an As dangling bond (backed by one Al, one Ga and one In) with added NH2 near the interface of Al2O3 on As-terminated In0.5Ga0.5As(001) (In₀.₅Ga₀.₅As side of interface 2 with Al₂O₃ (lower In₀.₅Ga₀.₅As(001) face, As-terminated), distance 0.8 Å) was studied in DFT (r2SCAN) (remark: one site in one model; shallow levels aren't counted; a lower structure may be missing; the passivant also bonds to other atoms), where its sole stable charge state within the In₀.₅Ga₀.₅As band gap equals 0.00 e.
Within HISS, an As vacancy near the interface of pseudomorphic In₀.₅Al₀.₅As on In₀.₅Ga₀.₅As(001) (9.5 angstroms inside the In₀.₅Ga₀.₅As from interface 2, at a site with 2 Ga and 2 In bonds) (remark: one site in one model; shallow levels aren't counted) is found to have a sole stable charge state within the In₀.₅Ga₀.₅As band gap of 1 e.